Calculated properties

Task: estimate the DFT (PBEsol) result for CoGeNiSi (010) (Pmc2_1) (t_film = 11.6 Å).
Answer: specific surface energy 2.23 J/m²